DFT results

Q: What does r2SCAN give for Sc4SbAsS2 [R-3m] ((2,2) superlattice)?
A: The ΔHf is -1.74 eV per atom.

Q: What does r2SCAN give for ScSe2 [P4/nmm]?
A: The ΔHf is -1.45 eV per atom.

Task: estimate the PBEsol result for ordered Co3Al0.5Ga0.5 [P4/mmm] ((1,1) superlattice).
Answer: ΔHf -0.15 eV per atom

Task: estimate the PET-OMAD-S (machine-learned potential) result for Cu3In [I4/mmm].
Answer: ΔHf 0.02 eV per atom

Task: estimate the PBEsol result for LaPdAlGa [C2/m] ((2,2) superlattice).
Answer: ΔHf -0.76 eV per atom

Task: estimate the r2SCAN result for Mo6AlPt [P-4m2] (2 + 2 superlattice).
Answer: ΔHf -0.17 eV per atom

Task: estimate the PBEsol result for Gd2VAsO8 [I-4m2] ((1,1) superlattice).
Answer: ΔHf -2.74 eV per atom

Task: estimate the r2SCAN result for NbIrNi4 [F-43m].
Answer: ΔHf -0.28 eV per atom

Q: What does LDA give for Be8CoIrAl2 [P-4m2] ((1,1) superlattice) (remark: doubtful: it includes the strain energy of another functional's geometry)?
A: The ΔHf is -0.47 eV per atom.

Task: estimate the r2SCAN result for HfScGa4 [Pmma] ((2,2) superlattice).
Answer: ΔHf -0.50 eV per atom

Q: What does PBEsol give for TiNi2SiGe [I4mm] ((1,1) superlattice)?
A: The ΔHf is -0.56 eV per atom.

Q: What does LDA give for TiS2 [P63/mmc] (remark: doubtful: it includes the strain energy of another functional's geometry)?
A: The ΔHf is -1.31 eV per atom.
Experiment gives TiS2 (α, P-3m1) a formation enthalpy of -97.3 kcal/mol (298 K).

Task: estimate the HSE06 result for Pt10InPb [Pmmm] (remark: doubtful: it includes the strain energy of another functional's geometry).
Answer: ΔHf -0.23 eV per atom

Task: estimate the LDA result for PtPdGe [P4/nmm] (remark: doubtful: it includes the strain energy of another functional's geometry).
Answer: ΔHf -0.40 eV per atom

Task: estimate the vdW-DF2 result for TiPtSi2 [Cmcm] (remark: doubtful: it includes the strain energy of another functional's geometry).
Answer: ΔHf -0.29 eV per atom

Q: What does GAM give for FeCo4Pt [Amm2] (remark: doubtful: it includes the strain energy of another functional's geometry)?
A: The ΔHf is -0.01 eV per atom.

Q: What does r2SCAN give for chalcopyrite-type CuPN2 (remark: doubtful: two programs disagree under PBEsol)?
A: The ΔHf is -0.33 eV per atom.

Q: What does OFR2 give for GePoS [P21/m] (remark: doubtful: it includes the strain energy of another functional's geometry)?
A: The ΔHf is -0.02 eV per atom.

Q: What does PET-MAD-S 1.6 (machine-learned potential) give for AgAuIn4 [P4/nbm] ((1,1) superlattice)?
A: The ΔHf is -0.11 eV per atom.

Q: What does LDA give for Rb2CaMgSb2 [P-4m2] (remark: doubtful: it includes the strain energy of another functional's geometry)?
A: The ΔHf is -0.73 eV per atom.

Task: estimate the LDA result for InIr5 [P-3m1] (remark: doubtful: it includes the strain energy of another functional's geometry).
Answer: ΔHf 0.16 eV per atom

Q: What does PBEsol give for K2BiSbS2Te2 [Pm] ((1,1) superlattice)?
A: The ΔHf is -0.64 eV per atom.

Task: estimate the mBEEF result for Ag3In [I4/mmm] (remark: doubtful: it includes the strain energy of another functional's geometry).
Answer: ΔHf -0.07 eV per atom

Task: estimate the PET-OMat-S (machine-learned potential) result for Co4Mn2GaSi [P4/nmm] ((2,2) superlattice).
Answer: ΔHf -0.36 eV per atom